First-principles data

Mn1 W1 (No. 65); PET-OMat-S (machine-learned potential); cell volume per atom 14 Å³ per atom